Simulation summary

| Compound | Space group | System | Method | Remark | Calculated VBM–CBM gap [eV] |
|---|---|---|---|---|---|
| ScAgGa | - | (100) film, ~9 Å slab cut parallel to the {11-20} planes of the hexagonal parent structure | HSE06 | - | 0.0 |
| LiFeO3 | Pnna, orthorhombic | (100) surface plane, 7.1 Å slab | HSE06 | not the ground state | 0.9 |
| MgNiIn | Pnma, orthorhombic | (100) surface plane, 4.3 Å slab | HSE12s+SOC | - | 0.0 |
| Sr2ZnPAs | - | (100) film, about 14 Å thick (on the ordered crystal's own axes), with N for the outermost P | EV93 | - | 0.6 |